DFT results

crystal	case	functional	remark	segregation energy from the film's middle (negative if favorable) [eV per Ce]
freestanding HfO2 membrane with (-111) faces and 6 cation layers, derived from the monoclinic P21/c polymorph	bare, doped with 1 Ce for Hf per 44 Å² cell, dopants in the second cation layer	r2SCAN on r2SCAN+rVV10 geometries	the same calculation in r2SCAN+rVV10 missed its lab check	-0.040